Se for Si in plane 5 (site 2, with 3 Ge and 1 Si as neighbours) at a contact of amorphous Ti0.33(Si,Ge)0.67 on Si0.5Ge0.5, sample 4; a tunnelling model on r2SCAN (VASP, relaxed); log10(ρc [Ω·cm²]): -9.46
C substituting for Ge in the film of an amorphous Ti0.50(Si,Ge)0.50 contact on Si0.5Ge0.5 (site 1, 3 Ti and 3 Ge neighbors, sample 2); HSE06 + spin-orbit coupling; E_seg relative to the bulk: -0.219 eV; change in n-type Schottky barrier height: 0.102 eV
S substituting for Ge in plane 1 at the interface of amorphous Ti0.50(Si,Ge)0.50 on Si0.5Ge0.5 (site 3, with 3 Ti, 2 Ge and 1 Si neighbors, sample 2); HSE06 + spin-orbit coupling; E_seg relative to the bulk: -2.34 eV; change in n-type Schottky barrier height: 0.103 eV
Ru (11-24) GB (form 2) + tight-site vacancy; PET-MAD (a learned potential); GB segregation energy E_seg per defect: -1.88 eV; grain boundary formation energy: 1.99 J/m²; GB expansion eGB: 0.308 Å
oxygen on a monolayer of Sc on Zr(0001); r2SCAN (VASP, free layers: 2, k points: 12, layers: 4); adsorption energy of oxygen at a coverage of 1/4 ML: -6.40 eV; incremental adsorption energy of O from 1/4 to 1/2 ML coverage: -6.41 eV; differential O adsorption energy from 1/2 to 1 ML: -6.59 eV; ΔWF at 1/4 ML coverage: -0.28 eV; perpendicular O vibrational frequency at 1/4 ML: 294 cm⁻¹
sulfur impurity occupying silicon site 6 in plane 4, surrounded by 4 Si, at an amorphous Ti0.50Si0.50 contact on silicon (wide sample 8); r²SCAN; excess volume introduced by the dopant: 3.73 Å^3; energy left over after taking out the dopant atom: 0.0010 eV; magnitude of the residual volume change after removing the dopant: 0.48 Å^3
lithium diffusion via Si⁰–Si²⁺–O at the +6.0% strained Si(001)/SiO2 interface (model A, entry 10, d(Si–Si) = 2.37 Å, ∠Si–O–Si = 138°); PET-MAD (a learned potential); reaction energy ΔE for the diffusion step: -0.645 eV; migration energy: 0.121 eV
Ge hopping along Si³⁺-Si³⁺-O at a Si(110)/SiO2 interface, model H (entry 10: Si-Si 2.32 Å, Si-O-Si 122°) at +4.0% strain; HSE06; defect formation energy relative to the atom in c-Si: 3.07 eV; reaction energy ΔE for the diffusion step: 0.230 eV
Cu Σ13(320) GB (2× supercell) with interstitial S at site 1 and substitutional S at the compressed site; PET-MAD (a learned potential); GB segregation energy E_seg per defect: -0.508 eV; GB expansion eGB: 0.890 Å
a Σ3(112) grain boundary in Ir; r2SCAN (our DFT code, on a learned potential's structure); specific resistance: 0.5835 fΩ m²
+4%-strained Co(1 ML)/Fe(110) surface with adsorbed oxygen; r2SCAN (VASP); adsorption energy of oxygen at a coverage of 1/4 ML: -2.87 eV; incremental adsorption energy of O from 1/4 to 1/2 ML coverage: -2.06 eV; differential O adsorption energy from 1/2 to 1 ML: -1.30 eV; ΔWF at 1/4 ML coverage: 0.59 eV; perpendicular O vibrational frequency at 1/4 ML: 434 cm⁻¹
O–Si(IV)–O hopping pathway for phosphorus at the interface between Si(110) and SiO2 at an applied strain of +4.0% (structure C, around site 23, Si–O–Si bridges of 140° and 130°); PET-MAD (a learned potential); defect formation energy relative to the atom in c-Si: 3.66 eV; reaction energy ΔE for the diffusion step: -0.0908 eV
Σ3(111) rhodium grain boundary with hydrogen segregated to interstitial site 1; r²SCAN; GB segregation energy E_seg per defect: -0.0548 eV; grain boundary formation energy: -0.0394 J/m²; GB expansion eGB: 0.257 Å
insertion SiHCl + H3Si–SiH2OH → H3Si–SiHCl–SiH2OH; ωB97M-V (Psi4, def2-TZVPD); activation barrier for insertion: 2.91 kJ mol⁻¹; overall reaction energy: -179.06 kJ mol⁻¹; singlet–triplet splitting of the attacking species: 159.93 kJ mol⁻¹
chemisorbed oxygen on Pd(111) with -4.8% lattice strain; PET-MAD (a learned potential); adsorption energy of oxygen at a coverage of 1/4 ML: -1.91 eV; incremental adsorption energy of O from 1/4 to 1/2 ML coverage: -1.13 eV; differential O adsorption energy from 1/2 to 1 ML: 0.603 eV; perpendicular O vibrational frequency at 1/4 ML: 499 cm⁻¹
Ir Σ11(113) GB + 2 H_i (sites 1, 2) + P_Ir (tight site); r2SCAN (VASP, on a learned potential's structure, mesh ang: 32); GB segregation energy E_seg per defect: -0.591 eV; grain boundary formation energy: -1.72 J/m²